DFT results

According to r²SCAN and r²SCAN+rVV10, CsH3PO3F (space group P21/c) has a low-frequency dielectric constant of 5.4.

According to r²SCAN + SOC, electrons in ordered Hg0.4Cd0.6Se0.2S0.8 (space group I-4m2) (remark: The undoped crystal's own electrons and holes change the coefficient by 10 μV/K or more up to 10¹⁸ per cm³ at 900 K, and the second set's often at heavier doping and lower temperature too. Those values hang on the gap, and on giving electrons and holes the same relaxation time. r2SCAN usually makes a gap too narrow. HSE06 gives these bands a gap of 0.99 eV) has a maximum power factor per unit relaxation time (PF/τ) at 300 K of 1.1 ×10¹⁰ W/(m K² s), a maximum power factor per unit relaxation time (PF/τ) at 600 K of 3.0 ×10¹⁰ W/(m K² s) and a maximum power factor per unit relaxation time (PF/τ) at 900 K of 5.4 ×10¹⁰ W/(m K² s).